compound  space group  system  method  remark  energy of substitution [eV]
tetragonal Gd₂Mo₃O₁₂  P4̄2₁m  substitutional Cl on the O site (Cl_O) (site 3 of 4), sublattice concentration 1/24  MS1  doubtful: it includes the strain energy of another functional's geometry  2.76
orthorhombic IrAl₃  Pnma  substitutional Ge on the Al site (Ge_Al) (site 1 of 2), sublattice concentration 1/24  MACE-MPA-0 (machine-learned potential)  -  0.81
β-HgS  F-43m  Cl substituting for S, 1 in 16  SevenNet-0 (machine-learned potential)  -  -1.04
orthorhombic LaCuO₃  Ama2  substitutional Ca on the La site (Ca_La), sublattice concentration 1/8  DFT-PBEsol  -  3.65
tetragonal CaRh₂GaGe  I4mm  substitutional Zn on the Ga site (Zn_Ga), sublattice concentration 1/5  DFT-HSE06  -  0.93
NaAuO2  Cmcm  Mg substituting for Au, 1 in 8  DFT-HSE06  doubtful: it includes the strain energy of another functional's geometry  -3.24
rhombohedral Ni₃Cu₃S₈  R3̄m  substitutional Li on the Cu site (Li_Cu) (6-fold site), sublattice concentration 1/6  DFT-PBEsol  -  -0.75
trigonal Ni₂Ag₂Cu₂Al₉  P3m1  substitutional Mg on the Cu site (Mg_Cu) (site 2 of 2), sublattice concentration 1/6  MACE-MPA-0 (machine-learned potential)  -  1.47
tetragonal ordered AlAs₀.₂Sb₀.₈  I4̄  substitutional Te on the Sb site (Te_Sb), sublattice concentration 1/16  DFT-HSE06  doubtful  0.65
tetragonal Mg₂YAu₂  I4/mmm  substitutional Cu on the Au site (Cu_Au), sublattice concentration 1/10  DFT-PBEsol  -  1.24
tetragonal SrAgZnSi₂  I4̄m2  substitutional Li on the Zn site (Li_Zn), sublattice concentration 1/5  DFT-HSE06  doubtful: it includes the strain energy of another functional's geometry  -0.19
orthorhombic Cd₂HgS₂Se  Imm2  substitutional Cl on the Se site (Cl_Se), sublattice concentration 1/5  DFT-PBEsol  -  -0.07
epsilon-Fe₅Al₈  -  substitutional Mn on the Al site (Mn_Al) (12-fold site), sublattice concentration 1/16  DFT-HSE06  doubtful: it includes the strain energy of another functional's geometry  0.10
ZnSn2  Fm-3m  Li substituting for Zn, 1 in 8  DFT (LDA)  doubtful  -0.85
cubic TiFeCo₄  F4̄3m  substitutional Au on the Co site (Au_Co), sublattice concentration 1/16  DFT-r2SCAN  doubtful  1.11
trigonal HfZrPtSe₆  P3m1  substitutional Sb on the Se site (Sb_Se) (site 6 of 6), sublattice concentration 1/24  rVV10  -  0.64
rhombohedral Al₈C₃N₄  R3̄m  substitutional As on the Al site (As_Al) (next to 1 N), sublattice concentration 1/24  TM  doubtful: it includes the strain energy of another functional's geometry  3.92
hexagonal V₅P₃  P6₃/mcm  substitutional C on the P site (C_P), sublattice concentration 1/12  MACE-MPA-0 (machine-learned potential)  -  2.32
tetragonal MgPt₂In  P4/mmm  substitutional Ag on the Pt site (Ag_Pt), sublattice concentration 1/16  SevenNet-0 (machine-learned potential)  -  0.97
monoclinic KMo₂O₂Cl₇  C2/c  substitutional S on the Cl site (S_Cl) (site 4 of 4), sublattice concentration 1/14  DFT-PBEsol  -  1.22
Mo3Te4  R-3  V substituting for Mo, 1 in 12  DFT-PBEsol  -  -0.04
M-YTaO4  C2/c  Mn substituting for Ta, 1 in 4  DFT-PBEsol  -  5.79
tetragonal TiNiAg  I4mm  substitutional Al on the Ni site (Al_Ni), sublattice concentration 1/9  DFT-PBEsol  -  0.42
monoclinic Zn₃Ta₂O₈  C2/c  substitutional P on the O site (P_O) (site 4 of 4), sublattice concentration 1/16  DFT-PBEsol  -  5.43